Computed values

[r²SCAN+U+rVV10] TlMnVBr6 (No. 5): occupation n_6s per Tl atom = 2.0, DOS-weighted average of E − E_VBM over occupied Tl 6s states = -3.75 eV, occupation n_6p per Tl atom = 0.8, occupation n_3d per Mn atom = 5.2, DOS-weighted average of E − E_VBM over occupied Mn 3d states = -3.47 eV, occupation n_3d per V atom = 3.4
[r²SCAN+rVV10] La6In2ON (No. 225): rigidity modulus = 44.2 GPa, E = 110 GPa, Poisson's ratio ν = 0.24, density ρ = 6.89 g/cm3, modulus of hydrostatic compression = 72.0 GPa, universal anisotropy index A^U = 0.02